YCoO₃ [Pnma] was studied in r²SCAN+U, where its average Bader charge of Y equals 2.25 e, its average Bader charge of Co equals 1.50 e and its average Bader charge of O equals -1.25 e. Ni₃Nb(PO₄)₄ [Pm] was studied in r²SCAN+U, where its average Bader charge of Ni equals 1.48 e, its average Bader charge of Nb equals 2.92 e, its average Bader charge of P equals 3.86 e and its average Bader charge of O equals -1.42 e.